Calculated properties

Q: What does r2SCAN+rVV10 give for C15H14Cl2N2O2 [P-1]?
A: The calculated minimum direct energy gap is 3.55 eV.